Cu$_{4}$S$_{3}$O [I-42m], under an applied pressure of 5 GPa by PBEsol (remark: without LO-TO splitting) -> highest zone-center phonon frequency 434 cm⁻¹
Al$_{3}$P$_{2}$As [Imm2] by GFN1-xTB (tight binding) (remark: without LO-TO splitting) -> highest zone-center phonon frequency 402 cm⁻¹
AlGa$_{3}$N$_{3}$As [Pm], +2.4% biaxial strain parallel to (001) by r2SCAN (remark: without LO-TO splitting) -> highest zone-center phonon frequency 601 cm⁻¹
InW$_{2}$Si$_{3}$ [P4mm] by PET-OMat-S (machine-learned potential) (remark: without LO-TO splitting) -> highest zone-center phonon frequency 434 cm⁻¹